Within r2SCAN meta-GGA, a Cl(O) center in rutile TiO2 is found to have a QTAIM charge of the Cl atom with the defect in the +1 charge state of -0.59 e.